MACE-MPA-0 (machine-learned potential) gives Ni₆CoPd (No. 25) an E_f of 0.04 eV/atom.
vdW-DF-cx gives InHCl2 (P21/m) an E_f of -0.80 eV/atom.
LDA predicts that PbGaPt₂Mg₄ (No. 187) has an E_f of -0.52 eV/atom.
r²SCAN gives NbWSi₃C₅ (No. 156) an E_f of 0.05 eV/atom.